| Compound | System | Theory | Remark | Result |
|---|---|---|---|---|
| wurtzite GaN with Mg on 18.8% of the cation sites and compensating vacancies on 6.25% of the N sites | stress-free, one quasi-random Ga39Mg9N45 cell, lowest unconstrained path found for polarization reversal in 48 formula units | r²SCAN+rVV10 | not checked against measurements | polarisation switching barrier 84.2 meV per formula unit |
| ZnS in the wurtzite structure | stress-free, lowest unconstrained path found for polarization reversal in 48 formula units | HSE06 on r²SCAN+rVV10 geometries | not checked against measurements | polarisation switching barrier 73.7 meV per formula unit |
| Pca2₁ ZrO2 with 6.25% In on cation sites, compensated by vacancies on 1.56% of O sites | (111) film at -2% biaxial strain, one quasi-random Zr30In2O63 cell, uniform polarization reversal with the polar and spacer layers swapping roles | DFT (PBEsol) | not checked against measurements | polarisation switching barrier 27.7 meV per formula unit; total energy change on polarization reversal with the dopant configuration frozen 15.1 meV per formula unit; ½ΔP on switching, c-axis component 52.8 μC/cm² |
| polar orthorhombic (Pca21) ZrO2 with Sr on 6.25% of the cation sites and W on 6.25% of the cation sites | stress-free, one quasi-random Zr28Sr2W2O64 cell, uniform polarization reversal through the tetragonal structure | DFT (PBEsol) | not checked against measurements; probably an upper bound | polarisation switching barrier 15.7 meV per formula unit |
| N-doped Pca2₁ ZrO2 with N substituting on 3.12% of the anion sublattice and compensating O vacancies on 1.56% of O sites | (111) film at +2% biaxial strain, Zr32O61N2 cell, uniform polarization reversal through the tetragonal structure | DFT (r2SCAN) | not checked against measurements; probably an upper bound; the tetragonal structure is distorted | polarisation switching barrier 22.5 meV per formula unit |
| polar orthorhombic (Pca21) HfO2 with Gd on 6.25% of the cation sites and compensating vacancies on 1.56% of the O sites | (001) film at 0% biaxial strain, one quasi-random Hf30Gd2O63 cell, uniform polarization reversal through the tetragonal structure | HSE06 on r²SCAN+rVV10 geometries | not checked against measurements | polarisation switching barrier 69.1 meV per formula unit |
| ferroelectric orthorhombic (Pca2_1) ZrO2 with 1.56% uncompensated oxygen vacancies (per O site) | (111) film at +2% biaxial strain, Zr32O63 cell, uniform polarization reversal through the tetragonal structure | DFT (r2SCAN) | not checked against measurements | polarisation switching barrier 28.6 meV per formula unit; total energy change on polarization reversal with the dopant configuration frozen 2.4 meV per formula unit; ½ΔP on switching, c-axis component 46.0 μC/cm² |
| polar orthorhombic (Pca21) HfO2 with S on 6.25% of the anion sites | stress-free, Hf32O60S4 cell, uniform polarization reversal with the polar and spacer layers swapping roles | DFT (PBEsol) | not checked against measurements | polarisation switching barrier 102.5 meV per formula unit; total energy change on polarization reversal with the dopant configuration frozen 70.6 meV per formula unit; ½ΔP on switching, c-axis component 53.7 μC/cm² |
| wz-ZnO with a cation-site Be concentration of 25% | (0001) film at -1% biaxial strain, one quasi-random Zn36Be12O48 cell, uniform polarization reversal through the layered hexagonal structure | DFT (LDA) | not checked against measurements | polarisation switching barrier 288.6 meV per formula unit; total energy change on polarization reversal with the dopant configuration frozen -3.0 meV per formula unit; ½ΔP on switching, c-axis component 99.6 μC/cm² |
| strontium- and silicon-codoped wurtzite GaN, with 4.17% and 4.17% of cation sites occupied, respectively | stress-free, one quasi-random Ga44Sr2Si2N48 cell, uniform polarization reversal through the layered hexagonal structure | DFT (PBEsol) | not checked against measurements | polarisation switching barrier 458.5 meV per formula unit; total energy change on polarization reversal with the dopant configuration frozen 2.4 meV per formula unit; ½ΔP on switching, c-axis component 132.1 μC/cm² |
| polar orthorhombic (Pca21) Hf0.5Zr0.5O2 with Sc on 12.5% of the cation sites and compensating vacancies on 3.12% of the O sites | (001) film at 0% biaxial strain, one quasi-random Hf14Zr14Sc4O62 cell, uniform polarization reversal with oxygen crossing the cation planes, through Pbcm | HSE06 on r²SCAN+rVV10 geometries | not checked against measurements | polarisation switching barrier 204.9 meV per formula unit |
| beryllium- and germanium-codoped wurtzite AlN, with 25% and 25% of cation sites occupied, respectively | stress-free, one quasi-random Al24Be12Ge12N48 cell, lowest unconstrained path found for polarization reversal in 48 formula units | HSE06 on r²SCAN+rVV10 geometries | not checked against measurements | polarisation switching barrier 88.1 meV per formula unit |
| wz-AlN with a cation-site Fe concentration of 8.33% | stress-free, one quasi-random Al44Fe4N48 cell, uniform polarization reversal through the layered hexagonal structure | DFT (r2SCAN) | not checked against measurements; an electronic state is unsure | polarisation switching barrier 224.0 meV per formula unit; total energy change on polarization reversal with the dopant configuration frozen 0.0 meV per formula unit; ½ΔP on switching, c-axis component 133.9 μC/cm² |
| Pca2₁ Hf0.5Zr0.5O2 with 6.25% Eu on cation sites, compensated by vacancies on 1.56% of O sites | stress-free, one quasi-random Hf15Zr15Eu2O63 cell, uniform polarization reversal through the tetragonal structure | r²SCAN+rVV10 | not checked against measurements; the tetragonal structure is distorted | polarisation switching barrier 51.8 meV per formula unit; total energy change on polarization reversal with the dopant configuration frozen 24.4 meV per formula unit; ½ΔP on switching, c-axis component 48.6 μC/cm² |
| polar orthorhombic (Pca21) Hf0.5Zr0.5O2 with Mg on 6.25% of the cation sites and W on 6.25% of the cation sites | stress-free, one quasi-random Hf14Zr14Mg2W2O64 cell, uniform polarization reversal through the tetragonal structure | DFT (PBEsol) | not checked against measurements; the tetragonal structure is distorted | polarisation switching barrier 43.4 meV per formula unit; total energy change on polarization reversal with the dopant configuration frozen -3.0 meV per formula unit; ½ΔP on switching, c-axis component 53.5 μC/cm² |
| beryllium- and titanium-codoped wurtzite GaN, with 12.5% and 12.5% of cation sites occupied, respectively | stress-free, one quasi-random Ga36Be6Ti6N48 cell, uniform polarization reversal through the layered hexagonal structure | DFT (r2SCAN) | not checked against measurements | polarisation switching barrier 343.0 meV per formula unit; total energy change on polarization reversal with the dopant configuration frozen 0.9 meV per formula unit; ½ΔP on switching, c-axis component 133.6 μC/cm² |